DFT results

* In3AuSn intermetallic (Cm): r2SCAN near-Fermi-level density of states (DOS, window half-width ≈ 0.2 eV) 0.390 states/eV per atom
* TiMoN2 (P-6m2): PBE near-Fermi-level density of states (DOS, window half-width ≈ 0.2 eV) 0.341 states/eV per atom, average Fermi velocity 2.043 10⁵ m/s
* TiVC2 (titanium vanadium carbide) (R-3m): PBEsol near-Fermi-level density of states (DOS, window half-width ≈ 0.2 eV) 0.407 states/eV per atom, average Fermi velocity 4.127 10⁵ m/s
* hcp Ag (P63/mmc): PBE (remark: doubtful: it includes the strain energy of another functional's geometry) ΔE vs. FCC 0.74 meV atom⁻¹
* BaSnTi2O6 (barium tin titanium oxide) (Amm2): PBE directional harmonic mean hole mass ⟨1/m_h*⟩⁻¹ 1.014 m_e
* YAgOS (I-4m2): HSE06 calculated direct gap E_g,dir 2.270 eV
* CaLaCr3O7 (calcium lanthanum chromium oxide) (P21): PBE+U cell volume per atom 13.1 Å³/atom
* Ag2PbGeS4 (Ama2): PBEsol cell volume per atom 24.1 Å³/atom
* Hf5S6Se4 (P-3m1), P-3m1 order with 10% unlike pairs: LDA (remark: doubtful: it includes the strain energy of another functional's geometry) total energy with respect to the P3m1-ordered phase 2.164 meV atom⁻¹
* Sc2Pt8SnSb (R3m), at 3 GPa: PBEsol lattice constant a 5.253 angstrom, cell length c 25.82 angstrom, crystal density 15.27 g cm⁻³, average nearest-neighbour interatomic distance 2.753 angstrom, average distance from the Sn site to its 16 nearest neighbors 3.104 angstrom
* RhCo4Al7 intermetallic (Pmmm): PBE crystal density 4.887 g cm⁻³, average nearest-neighbour interatomic distance 2.426 angstrom, lattice constant a 4.166 angstrom, length of lattice vector b 5.296 angstrom, cell length c 8.125 angstrom, average distance from the Rh site to its 10 nearest neighbors 2.673 angstrom
* VN (vanadium nitride) (P63/mmc): r2SCAN+rVV10 calculated bandgap 0.00 eV [observed: VN (NaCl type, Fm-3m): band gap 0 eV (a metal, no gap)]